First-principles data

Task: estimate the optB88-vdW result for rhombohedral TlZnAsSe in R3m, no. 160.
Answer: lowest zone-center optical phonon frequency (negative if imaginary) 48.30 cm-1

Task: estimate the PET-OMat-S (machine-learned potential) result for tetragonal Al3Fe2Mn in P4/mmm, no. 123 (P = 8 GPa).
Answer: lowest zone-center optical phonon frequency (negative if imaginary) 178.2 cm-1

Q: What does PBEsol give for Al4PAs2Sb in R3m (at 1.5 GPa)?
A: The lowest zone-center optical phonon frequency (negative if imaginary) is 45.36 cm-1, the average lattice thermal conductivity at room temperature is 24.16 W m⁻¹ K⁻¹, the lattice thermal conductivity κ⊥ (normal to c) at room temperature is 29.11 W m⁻¹ K⁻¹ and the mean phonon thermal conductivity κph at room temperature, excluding phonon-isotope scattering is 24.33 W m⁻¹ K⁻¹.

Q: What does HSE06 give for tetragonal NiPtIr2 in I-4m2, no. 119?
A: The lowest zone-center optical phonon frequency (negative if imaginary) is 139.0 cm-1.

Q: What does PET-OMat-S (machine-learned potential) give for orthorhombic Cu3Ca2 in Immm, no. 71?
A: The lowest zone-center optical phonon frequency (negative if imaginary) is 87.98 cm-1.

Task: estimate the MACE-MPA-0 (machine-learned potential) result for beta-Sn.
Answer: lowest zone-center optical phonon frequency (negative if imaginary) 47.76 cm-1

Q: What does rVV10 give for MgSn3O4 in Pmm2?
A: The lowest zone-center optical phonon frequency (negative if imaginary) is 72.96 cm-1.

Q: What does MACE-MPA-0 (machine-learned potential) give for tetragonal Fe4LaSr3C4 in I4mm, no. 107 (using the Ca3LaFe4C4 cell parameters)?
A: The lowest zone-center optical phonon frequency (negative if imaginary) is 54.93 cm-1.

Task: estimate the PBEsol result for rhombohedral PtRu in R-3m, no. 166.
Answer: lowest zone-center optical phonon frequency (negative if imaginary) 62.21 cm-1

Task: estimate the LDA result for tetragonal Pb2CdSeTe2 in I-4m2, no. 119.
Answer: lowest zone-center optical phonon frequency (negative if imaginary) -31.22 cm-1

Task: estimate the SevenNet-0 (machine-learned potential) result for rhombohedral ZrCaN2 in R-3m, no. 166 (P = 8 GPa).
Answer: lowest zone-center optical phonon frequency (negative if imaginary) 139.3 cm-1

Task: estimate the PET-OMat-S (machine-learned potential) result for monoclinic AlIn2PSb2 in Cm, no. 8 (P = 1 GPa).
Answer: lowest zone-center optical phonon frequency (negative if imaginary) 48.56 cm-1

Q: What does PBEsol give for GaBP2 in R3m?
A: The lowest zone-center optical phonon frequency (negative if imaginary) is 122.9 cm-1.

Task: estimate the r²SCAN result for rhombohedral TeSeO6 in R-3, no. 148 (under uniaxial strain of +2.4% in the [0001] direction).
Answer: lowest zone-center optical phonon frequency (negative if imaginary) 226.0 cm-1, mean high-frequency relative permittivity 5.514 and polarization-averaged long-wavelength refractive index 2.348

Task: estimate the PET-OMat-S (machine-learned potential) result for Te in P3121 (+1% uniaxial strain along [0001]).
Answer: lowest zone-center optical phonon frequency (negative if imaginary) 77.19 cm-1

Task: estimate the HSE03+SOC result for cubic AlZnCuTi in F-43m, no. 216.
Answer: lowest zone-center optical phonon frequency (negative if imaginary) 141.1 cm-1

Q: What does r²SCAN give for LaNi2PC in Cmcm (on the lattice of LaNi2PN)?
A: The lowest zone-center optical phonon frequency (negative if imaginary) is 109.1 cm-1.

Q: What does PET-MAD-S 1.6 (machine-learned potential) give for monoclinic MoVSi3Ge in Cm, no. 8 (under biaxial strain of +3% in the (100) plane)?
A: The lowest zone-center optical phonon frequency (negative if imaginary) is 160.0 cm-1.

Q: What does PBEsol give for monoclinic Ir2TaSc in Pm, no. 6?
A: The lowest zone-center optical phonon frequency (negative if imaginary) is 66.28 cm-1.

Q: What does r²SCAN give for zinc-blende InP in F-43m, no. 216 (biaxially strained by +2% in the (110) plane, cell otherwise fixed)?
A: The lowest zone-center optical phonon frequency (negative if imaginary) is 277.4 cm-1.

Q: What does HSE06 give for tetragonal CrTi4 in I4/m, no. 87?
A: The lowest zone-center optical phonon frequency (negative if imaginary) is 92.31 cm-1.

Task: estimate the HSE06 result for monoclinic Gd2Si2O7 in C2/m, no. 12 (P = 5 GPa).
Answer: lowest zone-center optical phonon frequency (negative if imaginary) 73.99 cm-1

Q: What does MACE-MPA-0 (machine-learned potential) give for InAl6Sb3As4 in C2/m (at 8 GPa)?
A: The lowest zone-center optical phonon frequency (negative if imaginary) is 55.59 cm-1.

Task: estimate the PET-OMat-S (machine-learned potential) result for D019 InNi3.
Answer: lowest zone-center optical phonon frequency (negative if imaginary) 79.31 cm-1